## triclinic RbLiSeO3·2H2O [P1]
r2SCAN shifted to the HSE06 gap results
onset of direct absorption at 1 per μm: 6.37 eV
calculated onset above band gap: 0.39 eV
onset of direct absorption at 10 per μm: 6.44 eV
direct absorption at 589 nm: 0.00 per μm
efficiency of an ideal solar cell 0.5 μm thick by direct absorption: 0.0 %

## tetragonal ordered ZnGe0.5Si0.5N2 [I-4]
r2SCAN shifted to the HSE06 gap results
onset of direct absorption at 1 per μm: 4.10 eV
calculated onset above band gap: 0.09 eV
onset of direct absorption at 10 per μm: 5.07 eV
direct absorption at 589 nm: 0.00 per μm
efficiency of an ideal solar cell 0.5 μm thick by direct absorption: 0.0 %

## rhombohedral K6PbF8 [R-3]
r2SCAN shifted to the HSE06 gap with spin–orbit coupling results
onset of direct absorption at 1 per μm: 5.84 eV
calculated onset above band gap: 0.02 eV
onset of direct absorption at 10 per μm: 5.84 eV
direct absorption at 589 nm: 0.00 per μm
efficiency of an ideal solar cell 0.5 μm thick by direct absorption: 0.0 %

## NASICON-type NaSn2(PO4)3 [R-3]
r2SCAN shifted to the HSE06 gap results
onset of direct absorption at 1 per μm: 6.51 eV
calculated onset above band gap: 0.75 eV
onset of direct absorption at 10 per μm: 7.07 eV
direct absorption at 589 nm: 0.00 per μm
efficiency of an ideal solar cell 0.5 μm thick by direct absorption: 0.0 %

## monoclinic K3Ca2PuO6 [C2/m]
r2SCAN shifted to the HSE06 gap results
onset of direct absorption at 1 per μm: 3.96 eV
calculated onset above band gap: 0.77 eV
onset of direct absorption at 10 per μm: 5.31 eV
direct absorption at 589 nm: 0.00 per μm
efficiency of an ideal solar cell 0.5 μm thick by direct absorption: 0.4 %

## rhombohedral ordered Cs0.5Rb0.125K0.375H [R-3m]
r2SCAN+rVV10 shifted to the HSE06 gap results
onset of direct absorption at 1 per μm: 3.51 eV
calculated onset above band gap: 0.10 eV
onset of direct absorption at 10 per μm: 4.01 eV
direct absorption at 589 nm: 0.00 per μm
efficiency of an ideal solar cell 0.5 μm thick by direct absorption: 1.3 %

## orthorhombic Na4Cr2O8·3H2O [Fdd2]
r2SCAN shifted to the HSE06 gap results
onset of direct absorption at 1 per μm: 4.50 eV
calculated onset above band gap: 0.00 eV
onset of direct absorption at 10 per μm: 4.54 eV
direct absorption at 589 nm: 0.00 per μm
efficiency of an ideal solar cell 0.5 μm thick by direct absorption: 0.0 %

## triclinic C12H17NO2S4 [P-1]
r2SCAN+rVV10 shifted to the HSE06 gap results
onset of direct absorption at 1 per μm: 4.57 eV
calculated onset above band gap: 0.07 eV
onset of direct absorption at 10 per μm: 4.77 eV
direct absorption at 589 nm: 0.00 per μm
efficiency of an ideal solar cell 0.5 μm thick by direct absorption: 0.0 %

## monoclinic TlF5 [Cm]
r2SCAN+rVV10 shifted to the HSE06 gap results
onset of direct absorption at 1 per μm: 5.02 eV
calculated onset above band gap: 0.39 eV
onset of direct absorption at 10 per μm: 5.22 eV
direct absorption at 589 nm: 0.00 per μm
efficiency of an ideal solar cell 0.5 μm thick by direct absorption: 0.0 %

## AgCu(NH3)4(SCN)3 [C2/m]
r2SCAN+rVV10 shifted to the HSE06 gap results
onset of direct absorption at 1 per μm: 3.62 eV
calculated onset above band gap: 0.05 eV
onset of direct absorption at 10 per μm: 5.86 eV
direct absorption at 589 nm: 0.00 per μm
efficiency of an ideal solar cell 0.5 μm thick by direct absorption: 0.4 %

## monoclinic Ca2PbCdCl8 [P2/m]
r2SCAN+rVV10 shifted to the HSE06 gap results
onset of direct absorption at 1 per μm: 5.23 eV
calculated onset above band gap: 0.26 eV
onset of direct absorption at 10 per μm: 5.38 eV
direct absorption at 589 nm: 0.00 per μm
efficiency of an ideal solar cell 0.5 μm thick by direct absorption: 0.0 %

## K3NpSi2O8 [C2/m]
r2SCAN shifted to the HSE06 gap results
onset of direct absorption at 1 per μm: 3.36 eV
calculated onset above band gap: 0.21 eV
onset of direct absorption at 10 per μm: 4.36 eV
direct absorption at 589 nm: 0.00 per μm
efficiency of an ideal solar cell 0.5 μm thick by direct absorption: 1.4 %

## triclinic RbGaSi3O8 [P-1]
r2SCAN shifted to the HSE06 gap results
onset of direct absorption at 1 per μm: 6.92 eV
calculated onset above band gap: 0.42 eV
onset of direct absorption at 10 per μm: 8.18 eV
direct absorption at 589 nm: 0.00 per μm
efficiency of an ideal solar cell 0.5 μm thick by direct absorption: 0.0 %

## C4H6S3 [P21/c]
r2SCAN+rVV10 shifted to the HSE06 gap results
onset of direct absorption at 1 per μm: 3.41 eV
calculated onset above band gap: 0.09 eV
onset of direct absorption at 10 per μm: 3.55 eV
direct absorption at 589 nm: 0.00 per μm
efficiency of an ideal solar cell 0.5 μm thick by direct absorption: 1.6 %

## rhombohedral KRh(SeO4)2 [R-3]
r2SCAN shifted to the HSE06 gap results
onset of direct absorption at 1 per μm: 4.03 eV
calculated onset above band gap: 0.16 eV
onset of direct absorption at 10 per μm: 4.29 eV
direct absorption at 589 nm: 0.00 per μm
efficiency of an ideal solar cell 0.5 μm thick by direct absorption: 0.0 %

## triclinic C8H8N2O4S2 [P-1]
r2SCAN+rVV10 shifted to the HSE06 gap results
onset of direct absorption at 1 per μm: 5.25 eV
calculated onset above band gap: 0.06 eV
onset of direct absorption at 10 per μm: 5.32 eV
direct absorption at 589 nm: 0.00 per μm
efficiency of an ideal solar cell 0.5 μm thick by direct absorption: 0.0 %

## CsRbMnBr4 [P21/m]
r2SCAN+U+rVV10 shifted to the HSE06 gap results
onset of direct absorption at 1 per μm: 4.92 eV
calculated onset above band gap: 0.23 eV
onset of direct absorption at 10 per μm: 5.69 eV
direct absorption at 589 nm: 0.00 per μm
efficiency of an ideal solar cell 0.5 μm thick by direct absorption: 0.0 %

## hexagonal Ca7H12Cl2 [P-6]
r2SCAN shifted to the HSE06 gap results
onset of direct absorption at 1 per μm: 5.01 eV
calculated onset above band gap: 0.18 eV
onset of direct absorption at 10 per μm: 5.18 eV
direct absorption at 589 nm: 0.00 per μm
efficiency of an ideal solar cell 0.5 μm thick by direct absorption: 0.0 %

## C15H12CoN6O3 [P-1]
r2SCAN+rVV10 shifted to the HSE06 gap results
onset of direct absorption at 1 per μm: 3.14 eV
calculated onset above band gap: 0.06 eV
onset of direct absorption at 10 per μm: 4.83 eV
direct absorption at 589 nm: 0.00 per μm
efficiency of an ideal solar cell 0.5 μm thick by direct absorption: 2.7 %

## SrAsS3 [P21/c]
r2SCAN+rVV10 shifted to the HSE06 gap results
onset of direct absorption at 1 per μm: 3.36 eV
calculated onset above band gap: 0.17 eV
onset of direct absorption at 10 per μm: 3.50 eV
direct absorption at 589 nm: 0.00 per μm
efficiency of an ideal solar cell 0.5 μm thick by direct absorption: 1.9 %

## potassium Kurrol's salt (KPO3) [P21/c]
r2SCAN shifted to the HSE06 gap results
onset of direct absorption at 1 per μm: 8.02 eV
calculated onset above band gap: 1.00 eV
onset of direct absorption at 10 per μm: 8.94 eV
direct absorption at 589 nm: 0.00 per μm
efficiency of an ideal solar cell 0.5 μm thick by direct absorption: 0.0 %

## YFeO3 [R-3c]
r2SCAN+U shifted to the HSE06 gap results
onset of direct absorption at 1 per μm: 3.74 eV
calculated onset above band gap: 0.02 eV
onset of direct absorption at 10 per μm: 3.93 eV
direct absorption at 589 nm: 0.00 per μm
efficiency of an ideal solar cell 0.5 μm thick by direct absorption: 0.4 %

## orthorhombic RbAgH2Cl4 [I222]
r2SCAN+rVV10 shifted to the HSE06 gap results
onset of direct absorption at 1 per μm: 5.37 eV
calculated onset above band gap: 0.57 eV
onset of direct absorption at 10 per μm: 6.18 eV
direct absorption at 589 nm: 0.00 per μm
efficiency of an ideal solar cell 0.5 μm thick by direct absorption: 0.0 %

## triclinic C26H28Cl2CuN4Se4 [P-1]
r2SCAN+rVV10 shifted to the HSE06 gap results
onset of direct absorption at 1 per μm: 2.83 eV
calculated onset above band gap: 0.03 eV
onset of direct absorption at 10 per μm: 4.66 eV
direct absorption at 589 nm: 0.00 per μm
efficiency of an ideal solar cell 0.5 μm thick by direct absorption: 1.6 %

## monoclinic RbClF4 [C2/c]
r2SCAN shifted to the HSE06 gap results
onset of direct absorption at 1 per μm: 5.80 eV
calculated onset above band gap: 0.16 eV
onset of direct absorption at 10 per μm: 6.54 eV
direct absorption at 589 nm: 0.00 per μm
efficiency of an ideal solar cell 0.5 μm thick by direct absorption: 0.0 %

## NaNi(SO4)F [C2/c]
r2SCAN+U shifted to the HSE06 gap results
onset of direct absorption at 1 per μm: 5.84 eV
calculated onset above band gap: 0.08 eV
onset of direct absorption at 10 per μm: 6.26 eV
direct absorption at 589 nm: 0.00 per μm
efficiency of an ideal solar cell 0.5 μm thick by direct absorption: 0.0 %

## tetragonal KNiPS4 [P4_2/mnm]
r2SCAN+rVV10 shifted to the HSE06 gap results
onset of direct absorption at 1 per μm: 3.27 eV
calculated onset above band gap: 0.33 eV
onset of direct absorption at 10 per μm: 3.47 eV
direct absorption at 589 nm: 0.00 per μm
efficiency of an ideal solar cell 0.5 μm thick by direct absorption: 2.2 %

## Ruddlesden–Popper Ba3Sn2O7
r2SCAN shifted to the HSE06 gap results
onset of direct absorption at 1 per μm: 3.91 eV
calculated onset above band gap: 0.37 eV
onset of direct absorption at 10 per μm: 5.82 eV
direct absorption at 589 nm: 0.00 per μm
efficiency of an ideal solar cell 0.5 μm thick by direct absorption: 0.1 %

## rhombohedral Mn(CO3)2 [R-3]
r2SCAN+U+rVV10 shifted to the HSE06 gap results
onset of direct absorption at 1 per μm: 3.24 eV
calculated onset above band gap: 0.02 eV
onset of direct absorption at 10 per μm: 3.26 eV
direct absorption at 589 nm: 0.00 per μm
efficiency of an ideal solar cell 0.5 μm thick by direct absorption: 2.6 %

## CeWO5 [C2/c]
r2SCAN shifted to the HSE06 gap results
onset of direct absorption at 1 per μm: 3.07 eV
calculated onset above band gap: 0.30 eV
onset of direct absorption at 10 per μm: 3.57 eV
direct absorption at 589 nm: 0.00 per μm
efficiency of an ideal solar cell 0.5 μm thick by direct absorption: 3.5 %

## quadruple perovskite Cs4Bi2CdCl12
r2SCAN shifted to the HSE06 gap with spin–orbit coupling results
onset of direct absorption at 1 per μm: 3.55 eV
calculated onset above band gap: 0.13 eV
onset of direct absorption at 10 per μm: 3.79 eV
direct absorption at 589 nm: 0.00 per μm
efficiency of an ideal solar cell 0.5 μm thick by direct absorption: 1.1 %

## monoclinic C8H5CoKO5 [C2/c]
r2SCAN+rVV10 shifted to the HSE06 gap results
onset of direct absorption at 1 per μm: 3.37 eV
calculated onset above band gap: 0.03 eV
onset of direct absorption at 10 per μm: 4.09 eV
direct absorption at 589 nm: 0.00 per μm
efficiency of an ideal solar cell 0.5 μm thick by direct absorption: 1.5 %